Calculated properties

compound & symmetry & system & method & remark & E_f [eV] \\
\hline
3C-SiC & No. 216 & neutral vacancy on the Si sublattice, C-rich limit, 54-atom supercell & DFT-PBEsol & - & 7.2 \\
TiSnSe₄ & No. 156 & neutral Se-on-Ti antisite, pure-element reservoirs, 24-atom supercell & DFT (LDA) & doubtful: it includes the strain energy of another functional's geometry & 3.6 \\
NbWSe₄ & No. 59 & neutral W-on-Nb antisite, pure-element reservoirs, 24-atom supercell & PBE+D3(BJ) & - & 0.9 \\
In₂GaPAs₂ & No. 8 & neutral vacancy on the As sublattice (next to 1 Ga and 3 In), pure-element reservoirs, 36-atom supercell & PET-OMat-S (machine-learned potential) & - & 2.1 \\
W₂MoSi₆ & No. 21 & neutral vacancy on the W sublattice, pure-element reservoirs, 36-atom supercell & DFT-PBEsol & - & 2.4 \\
BaZrO₃ & No. 140 & neutral interstitial H atom, pure-element reservoirs, 30-atom supercell & r2SCAN+rVV10 & doubtful: it includes the strain energy of another functional's geometry & 2.3 \\
ordered Ge₀.₅Si₂.₅N₄ & No. 6 & neutral vacancy on the Si sublattice (site 3 of 5), pure-element reservoirs, 28-atom supercell & MACE-MPA-0 (machine-learned potential) & - & 10.2 \\
HfSSe & No. 8 & neutral vacancy on the Hf sublattice (next to 3 S and 3 Se), pure-element reservoirs, 27-atom supercell & DFT (LDA) & doubtful: it includes the strain energy of another functional's geometry & 6.6 \\
In3GaN4 & P3m1 & neutral N vacancy (site 2 of 4), 32-atom cell, from the pure elements & DFT-PBEsol & - & 1.5 \\
CoNiSi₂ & No. 26 & neutral vacancy on the Si sublattice (next to 2 Co, 4 Ni and 2 Si), pure-element reservoirs, 32-atom supercell & PET-OMat-S (machine-learned potential) & - & 2.5 \\
C49 ZrSi₂ & - & neutral vacancy on the Si sublattice (next to 2 Si and 6 Zr), Si-rich limit, 30-atom supercell & DFT-PBEsol & - & 1.4 \\
Ca2Mg4AsBi3 & P3m1 & neutral Bi vacancy (site 3 of 3), 30-atom cell, from the pure elements & PET-OMat-S+D3(BJ) (machine-learned potential) & - & 2.4 \\